Computed values

r²SCAN run on Cu₂MgF₈ [P2₁/c] finished: elastic constant (C46) = 3.2 GPa
r²SCAN+U run on Ni₂MnFe₃(PO₄)₆ [R3] finished: plasma frequency = 0.70 eV, rms Fermi velocity = 0.94 ×10⁵ m/s, resistivity times mean free path = 99.6 ×10⁻¹⁶ Ω m², lowest plasma frequency = 0.49 eV, highest plasma frequency = 0.78 eV, resistivity times mean free path along best axis = 81.3 ×10⁻¹⁶ Ω m²
r²SCAN run on Ba₃Cu [P4/mmm] finished: unscreened plasma energy of free electrons = 2.71 eV, least unscreened plasma energy over polarisations = 2.29 eV, lowest plasmon = 7.33 eV, plasmonic quality −ε1/ε2 at 633 nm = 0.38, sunlight absorbed by an opaque piece = 47 %, daylight through a 10 nm film = 47 %
r²SCAN run on EuBi₃V₄O₁₆ [P4̄m2] finished: nearest neighbours (V–O) = 1.71 Å, nearest neighbours (Eu–O) = 2.37 Å, nearest neighbours (Bi–O) = 2.38 Å
r²SCAN run on RbRh(SO4)2 [C2/m] finished: nearest neighbours (S–O) = 1.45 Å, nearest neighbours (Rh–O) = 2.02 Å, nearest neighbours (Rb–O) = 2.96 Å
r²SCAN run on ordered Nb₃In₀.₇₅Ga₀.₂₅ [Pmmm] finished: electrons per atom (filled shells, Ga 4s) = 1.0, band centre from the Fermi level (filled shells, Ga 4s) = -7.01 eV, electrons per atom (filled shells, Ga 4p) = 2.3, band centre from the Fermi level (filled shells, Ga 4p) = -2.68 eV
r²SCAN run on MgNb₄Ir₅ [P4/mmm] finished: interband ε2 (0.5 eV) = 71, interband ε2 (0.75 eV) = 33, interband ε2 (1 eV) = 14, interband ε2 (1.25 eV) = 10, interband ε2 (1.5 eV) = 11, interband ε2 (2 eV) = 26
r²SCAN run on CoPd₃ [I4/mmm] finished: states at the Fermi level per eV per atom of its element (Co 3d) = 0.94, states at the Fermi level per eV per atom of its element (Pd 4d) = 0.80
r²SCAN run on EuGe2-type CaSi2 [P-3m1] finished: colour CIELAB (L*) = 73, colour CIELAB (a*) = -3, colour CIELAB (b*) = 5, colour CIELAB (C*) = 6
r²SCAN+rVV10 run on C₁₀H₁₂Cl₂N₂Si [C2/c] finished: electrons per atom (filled shells, N 2p) = 3.5, band centre from the valence band top (filled shells, N 2p) = -5.11 eV, electrons per atom (filled shells, H 1s) = 0.8, band centre from the valence band top (filled shells, H 1s) = -4.83 eV, electrons per atom (filled shells, Si 3p) = 1.8, band centre from the valence band top (filled shells, Si 3p) = -3.27 eV
r²SCAN run on Nb₅Fe₄P₄ [I4/m] finished: net moment = 0.0 μB/atom
r²SCAN run on Rb2K2OsO4 [C2/m] finished: mean electron mass = 9.00 m_e
r²SCAN run on ScPt₂Al [Pmmm] finished: mean Bader basin volume (Sc) = 10.2 Å³, mean Bader basin volume (Pt) = 24.1 Å³, mean Bader basin volume (Al) = 5.0 Å³
r²SCAN run on Ti₅Fe₄In [P4/mmm] finished: magnetisation = 0.13 T, spin polarisation at Fermi level = -20 %
r²SCAN run on Sc3P2S [Immm] finished: width of hyperbolic range = 0.00 eV, mean interband ε2 from 800 to 2500 nm = 1.6
r²SCAN run on La₂Pd₃AuZn₄ [P4̄m2] finished: interband ε2 (3 eV) = 8.1, interband ε2 (5 eV) = 4.6